Computed values

PBE0@PBE predicts that a two-dimensional crystal of ordered BiSbSe0.5Te2S0.5 (remark: doubtful) has an electron affinity of 4.38 eV.

PBE predicts that the (110) surface of rock-salt MgO (12.0 Å film) has an electron affinity of 2.57 eV. In experiments on MgO (Fm-3m), the electron affinity is 1 eV.

LDA gives the (001) surface of c-Na3SbS4 (14.2 Å film) an electron affinity of 4.32 eV.

HSE06 predicts that S substituting for Te (next to 2 Hf and 1 Te) in a sheet of HfTe5 (5% S) (remark: doubtful: the k-points may have missed a band edge, or a crossing of bands) has an electron affinity of 4.40 eV.